DFT results

With r²SCAN with semicore states, we obtain for an O atom (bonded to 2 In, 1 Ga and 1 Zn at 1.95 to 2.15 Å) in amorphous InGaZnO4 quenched at 3 K/ps (no defects, quench #4) (remark: such values missed their lab check; a learned potential made the glass) a ¹⁷O quadrupole coupling constant (C_Q) of 2.18 MHz. With r2SCAN, we obtain for an O atom (bonded to 1 Ga and 2 Zn; 2.88 Å from the defect) at an O vacancy holding two H (charge 0; as two H on metals; the missing O was bonded to 4 Zn; nearest metals Zn at 1.9 Å, Zn at 2.0 Å, Zn at 2.1 Å, Zn at 2.1 Å and Zn at 3.7 Å) in amorphous In-Ga-Zn-O (In:Ga:Zn = 1:1:4) (remark: such values missed their lab check; a learned potential made the glass; includes a lasting rearrangement of the glass; the sign means little, as η is near 1) a ¹⁷O quadrupole coupling constant (C_Q) of -4.90 MHz and an EFG asymmetry parameter η of 0.95. Calculations on an O atom (bonded to 3 In and 1 Zn at 1.99 to 2.25 Å) in amorphous In-Ga-Zn-O (In:Ga:Zn = 2:2:1) (no defects, quench #5) with r²SCAN with semicore states (remark: such values missed their lab check; a learned potential made the glass) yield a ¹⁷O quadrupole coupling constant (C_Q) of 2.57 MHz.